Calculated properties

* clean InSb(110), reaction GaCl3(g) → GaCl2* + Cl* (dissociative adsorption; GaCl2 goes to the Sb atom and Cl to the In atom) at two bonded surface atoms (bare In and bare Sb), 1.80 nm² cell: r2SCAN+rVV10 q_Bader of the reacting Sb atom at the TS -0.43 e, q_Bader of the reacting In atom at the TS 0.77 e, q_Bader of the reacting Ga atom at the TS 1.11 e, q_Bader of the reacting Cl atom at the TS -0.66 e